First-principles data

We ran r2SCAN+rVV10 on the (0001) surface of TlHg3Cd3GeAs3S12 (R3) and found that its E<sub>surf</sub> is 0.53 J m⁻².